trigonal Zr2PdLi3Al2 (P3m1); HSE06 (remark: doubtful: this method may have relaxed the cell to another structure than the given one); volume 17.8 Å³/atom
tetragonal LaPtPb2Si (I4mm); HSE06; volume 24.5 Å³/atom
orthorhombic PbSnS2 (Amm2); r²SCAN+rVV10; volume 24.8 Å³/atom
AlNi2Cu5 (C2/m), at 20 GPa; PET-OMAD-S (machine-learned potential); volume 10.3 Å³/atom
monoclinic CuGeSiP3 (Cm), under biaxial strain of -2.25% in the (100) plane; PBEsol; volume 17.9 Å³/atom
cubic Tl2WBr6 (Fm-3m); r²SCAN+SOC; volume 30.8 Å³/atom
tetragonal Sc4BiSe3 (I4/mmm); PBEsol; volume 21.4 Å³/atom
trigonal InAlWO6 (P-31c); PET-MAD-S 1.6 (machine-learned potential); volume 11.0 Å³/atom